DFT results

the interface of β-Al<sub>0.25</sub>In<sub>0.25</sub>Ga<sub>1.5</sub>O<sub>3</sub> with β-Al<sub>1.5</sub>In<sub>0.25</sub>Ga<sub>0.25</sub>O<sub>3</sub>, coherently strained to (010)-oriented β-Ga<sub>2</sub>O<sub>3</sub> was studied in a dielectric-dependent hybrid + SOC, where its conduction band offset of β-Al<sub>1.5</sub>In<sub>0.25</sub>Ga<sub>0.25</sub>O<sub>3</sub> with respect to β-Al<sub>0.25</sub>In<sub>0.25</sub>Ga<sub>1.5</sub>O<sub>3</sub> equals 0.958 eV, its calculated bandgap of β-Al<sub>0.25</sub>In<sub>0.25</sub>Ga<sub>1.5</sub>O<sub>3</sub> equals 5.02 eV and its calculated bandgap of β-Al<sub>1.5</sub>In<sub>0.25</sub>Ga<sub>0.25</sub>O<sub>3</sub> equals 6.18 eV.

Within r2SCAN with HSE06 band edges, CdSe(10-10) covered by ErAs (remark: this method failed a lab check: a barrier's change between two contacts on one III–V crystal; this method failed a lab check: a barrier's change between two nitrides or other such compounds on Si or Ge; 4f levels left out) is found to have an electron injection barrier of -0.390 eV and a hole injection barrier of 1.80 eV.

Within r2SCAN+rVV10, Fm-3m KCl(100) on P42/ncm AuI(001) is found to have a work of separation (WoS) of 0.191 J/m², a shortest interatomic distance across the interface of 3.88 Å and an interface dipole (ID) of -0.155 eV.

Within r²SCAN, AlZnV<sub>4</sub> (space group P4/mmm, No. 123) is found to have a net magnetic moment μ of 0.00 Bohr magnetons per atom.

Within r2SCAN+rVV10 with HSE06 band edges, AlP(110) [F-43m] on a Li<sub>2</sub>S(110) [Fm-3m] substrate is found to have a valence band offset of AlP with respect to Li<sub>2</sub>S of 1.37 eV and a conduction band offset of AlP with respect to Li<sub>2</sub>S of -0.691 eV.

Within r2SCAN+rVV10, BiVO<sub>4</sub>(010) [C2/c] deposited on Gd<sub>3</sub>NbO<sub>7</sub>(010) [Cmcm] is found to have a work of separation (WoS) of 1.20 J/m², a shortest interatomic distance across the interface of 2.04 Å and an interface dipole (ID) of 0.231 eV.

Within r2SCAN+rVV10, La<sub>2</sub>BiO<sub>2</sub>(101) [I4/mmm] deposited on CdS(0001)A [P6<sub>3</sub>mc] is found to have a shortest interatomic distance across the interface of 2.20 Å and an interface dipole (ID) of -2.46 eV.

LiZnP(110) [F-43m] deposited on Sb<sub>2</sub>S<sub>3</sub>(100) [Pnma] was studied in r2SCAN+rVV10, where its work of separation (WoS) equals 0.415 J/m², its shortest interatomic distance across the interface equals 2.41 Å and its interface dipole (ID) equals -0.0438 eV.